First-principles data

## Zr5SnSb2 (C2/c), neutral Zr vacancy (site 1 of 3), 32-atom cell
HSE06 results
electronic DOS in a window of about ±0.4 eV centered on the Fermi energy: 0.533 states/eV per atom

## Al3 Ta4 (P6/mmm), neutral tantalum vacancy (15-fold site), 28-atom supercell
r2SCAN results
electronic DOS in a window of about ±0.4 eV centered on the Fermi energy: 0.648 states/eV per atom

## Pt2 Se8 Sn1 Ta1 (Pm), neutral selenium vacancy (site 5 of 8), 24-atom supercell
rVV10 results
electronic DOS in a window of about ±0.4 eV centered on the Fermi energy: 0.356 states/eV per atom

## Al1 Pt5 Si1 (P4/mmm), neutral platinum vacancy (12-fold site), 28-atom supercell
HSE06 results
electronic DOS in a window of about ±0.4 eV centered on the Fermi energy: 0.289 states/eV per atom

## MnFe3B4 (Pmm2)
r2SCAN results
electronic DOS in a window of about ±0.4 eV centered on the Fermi energy: 0.420 states/eV per atom
spin polarization near the Fermi level: -32.57 %
maximum atom-resolved spin moment: 2.499 μB

## V2Pd8As (P-1), Au substituting for Pd (next to 1 As), 1 in 24
rev-vdW-DF2 results
electronic DOS in a window of about ±0.4 eV centered on the Fermi energy: 0.788 states/eV per atom

## ordered Ta0.5Nb0.5C (P-1), neutral niobium vacancy (site 1 of 2), 32-atom supercell
PBEsol results
electronic DOS in a window of about ±0.4 eV centered on the Fermi energy: 0.314 states/eV per atom

## Ta5Sb4 (I4/m), neutral Ta-on-Sb antisite, 27-atom cell
r2SCAN+SOC results
electronic DOS in a window of about ±0.4 eV centered on the Fermi energy: 0.467 states/eV per atom

## Pt2Te3 (C2/m), Mg substituting for Pt (next to 3 Pt and 3 Te), 1 in 12
rVV10 results
electronic DOS in a window of about ±0.4 eV centered on the Fermi energy: 0.411 states/eV per atom

## Ba6 F1 O5 (C2/m)
HSE06 results
electronic DOS in a window of about ±0.4 eV centered on the Fermi energy: 0.170 states/eV per atom

## Co2 Cu1 Si2 (P4/mbm)
LDA results
electronic DOS in a window of about ±0.4 eV centered on the Fermi energy: 0.341 states/eV per atom

## Cu1 Ge1 Ta1 (Pnma), neutral tantalum-on-copper antisite, 24-atom supercell
HSE06 results
electronic DOS in a window of about ±0.4 eV centered on the Fermi energy: 0.279 states/eV per atom

## Al1 Cu1 Pt2 (Pmmm)
r2SCAN results
electronic DOS in a window of about ±0.4 eV centered on the Fermi energy: 0.237 states/eV per atom

## Fe3 P1 W2 (P63/mmc)
r2SCAN results
electronic DOS in a window of about ±0.4 eV centered on the Fermi energy: 0.677 states/eV per atom
spin polarization near the Fermi level: -11.88 %
maximum atom-resolved spin moment: 2.521 μB

## Cu4 Pd1 (C2/m), neutral boron at an interstitial site, 30-atom supercell
PBEsol results
electronic DOS in a window of about ±0.4 eV centered on the Fermi energy: 0.329 states/eV per atom

## Ru6 Sb1 Ti5 (Immm)
r2SCAN+SOC results
electronic DOS in a window of about ±0.4 eV centered on the Fermi energy: 0.573 states/eV per atom